Compound	Space group	System	Functional	Result
CsSbF4(100) surface	C2	film 7.5 angstroms in thickness	GGA-PBEsol	surface energy σ 0.10 J m⁻²
Hf2VIn	P4/mmm	Ta substitutional on vanadium (Ta_V), substituted fraction x = 1/8	GGA-PBEsol	electronic density of states near the Fermi level (within about 0.4 eV) 1.087 states/eV per atom